Calculated properties

Task: estimate the RPBE result for the coincidence interface of tetragonal WSi2(110) with Ti-terminated TiN(111) (matched at 4:9 surface cells, rotated by 0.2°, TiN strained by 1.2% and 0.4%) (remark: not checked against measurements; an idealized interface).
Answer: cleavage energy within the WSi2, with the interfacial WSi2 layer remaining attached 3.77 J/m2